DFT results

amorphous InGaZnO4 with a low mass density of 4.75 g cm⁻³, Zn atom (bonded to 4 O; 3.49 Å from the defect) at interstitial H (charge +1; as a hydroxyl; nearest metals Ga at 2.5 Å, In at 2.8 Å, In at 2.9 Å, In at 3.0 Å and In at 3.0 Å) | r²SCAN (remark: such values missed their lab check; a learned potential made the glass; includes a lasting rearrangement of the glass) | quadrupole coupling C_Q of ⁶⁷Zn: 16.7 MHz | field-gradient asymmetry η: 0.56